DFT results

interstitial B at the metastable form of the coincidence interface of Al-terminated θ-CuAl2(001) with N-terminated WC-type TaN(0001), one solute atom per 1.08 nm², matched at 3:15 surface cells, rotated by 15°, TaN strained by 0.1% and -3.7%; DFT-r2SCAN (remark: not checked against measurements; an idealized interface, with no sites tried inside the TaN; the clean interface may be only metastable; a lower structure may exist); ΔE$_{seg}$ for the preferred segregation site, vs an interstitial site in bulk CuAl$_{2}$ (<0 = bound) -0.51 eV